Computed values

amorphous InGaZnO4, reaction In-O + H2S → In-SH + H-O of one molecule with one In-O bond, at one 2.19 Å bond picked as typical, with the attacked In bonded to 6 O, and the leaving O to 4 In at angles of 108°, 112° and 139° to the bond, in the product
functional: r2SCAN+rVV10
remark: a learned potential made the glass; other bonds change too; the attacked bond doesn't fully break
Bader charge of the attacked In: 1.93 e
Bader charge of the leaving O: -1.27 e
Bader charge of the molecule's S: -0.52 e
Bader charge of the transferred H: 0.54 e

amorphous In2O3, reaction In-O + HCl → In-Cl + H-O of one molecule with one In-O bond, at one 2.02 Å bond picked for a low product, with the attacked In bonded to 5 O, and the leaving O to 3 In at angles of 91° and 119° to the bond, in the product
functional: r2SCAN+rVV10
remark: a learned potential made the glass; other bonds change too; the molecule falls apart with no barrier; the attacked bond doesn't fully break
Bader charge of the attacked In: 1.92 e
Bader charge of the leaving O: -1.33 e
Bader charge of the molecule's Cl: -0.68 e
Bader charge of the transferred H: 0.64 e